Calculated properties

Q: What does r2SCANh give for MgIn2Se2Te2 [C2]?
A: The computed band gap is 2.03 eV.

Q: What does optPBE-vdW give for Zn5S3SeTe [R3m]?
A: The computed band gap is 0.28 eV.

Q: What does DFT (r2SCAN) give for NaTiSe2 [I-4m2]?
A: The elastic constant C33 is 67.38 GPa, the elastic constant C44 is -3.94 GPa and the largest spin moment on one atom is 0.897 μB.

Task: estimate the DFT (r2SCAN) result for FrHO [Cmc2_1] (remark: without LO-TO splitting).
Answer: highest zone-center phonon 3639 cm⁻¹

Q: What does BEEF-vdW give for Pb2Fe2OS2F2 [I4/mmm]?
A: The computed band gap is 0.00 eV.

Task: estimate the hybrid DFT (HSE06) result for Cu2CaGeSe4 [I-42m].
Answer: volume 24.3 Å³ per atom

Q: What does DFT (r2SCAN) give for CsVOBrCl3 [P1] (+2% biaxial strain in the (100) plane) (remark: without LO-TO splitting)?
A: The highest zone-center phonon is 1065 cm⁻¹.

Q: What does r2SCAN+SOC give for Sc2AuIn [P4/mmm]?
A: The computed band gap is 0.00 eV.

Task: estimate the DFT-PBEsol result for Rb3TaTe2Po2 [Fmm2].
Answer: hole mass (harmonic mean over directions) 0.702 m_e and highest zone-centre vibration of the computed cell 215.1 cm⁻¹

Task: estimate the PBE0 result for cubic caesium tantalate.
Answer: computed band gap 3.77 eV

Task: estimate the DFT (r2SCAN) result for SrMoSe4 [I41/a].
Answer: hole mass (harmonic mean over directions) 1.019 m_e

Task: estimate the AM05 result for MgLu2SiO6 [R-3].
Answer: mean electronic relative permittivity 4.163, long-wavelength refractive index (mean over directions) 2.040 and birefringence (extraordinary less ordinary index) -0.034